First-principles data

We ran BEEF-vdW on rescaled rev-vdW-DF2 geometries on substitutional Ag on a top-layer Ti site of the Si/Ti-terminated C54 TiSi2(131) surface (lattice parameters a < b < c) (remark: the same calculation in rev-vdW-DF2 missed its lab check on pure metals) and found that its substitution energy of Ag for Ti relative to bulk Ag and bulk Ti is 1.14 eV and its E_seg (vs. equivalent site 4.6 Å deep, negative when this site is preferred) is -2.07 eV. We ran r2SCAN+rVV10 on a C atom (in CH3O; bonded to 3 H and O) of the adsorbed product of the step OH* + MeOH → OMe* + H2O on (010) β-Ga2O3 hydroxylated to 5.8 bridging and 5.8 terminal OH/nm² (θ = 0.73 nm⁻²) (remark: the product may have lower forms) and found that its distance from C to its nearest bonded H neighbour is 1.09 Å, its maximum bond distance r_max(C–H) is 1.10 Å, its bond length d(C-O) is 1.42 Å and its vertical offset Δz from the highest non-H atom of the pre-adsorption surface is 0.7 Å. When ruthenium diffusion by exchange with a vacancy in metallic silver (Ag) [Fm-3m, cubic] (on the Ag sublattice, in a pair with one Ag vacancy) is calculated with r²SCAN, the Bader charge of Ru in the lowest-energy configuration is 0.06 e, the Ru magnetic moment in the lowest-energy configuration is 1.64 μ_B, the ΔV_rel (ground state) is -8.4 Å3 and the nearest ruthenium-silver separation in the lowest-energy state is 2.87 Å. We ran GGA-PBEsol on (Mg,Mo)-codoped HfO2 in the non-polar Pbcn phase, with Mg on 3.12% and Mo on 3.12% of cation sites (zero stress, one Hf30MgMoO64 special quasirandom structure (SQS)) (remark: not checked against measurements) and found that its energy difference from the polar Pca2_1 phase, E − E(Pca2_1) is 46.6 meV per formula unit.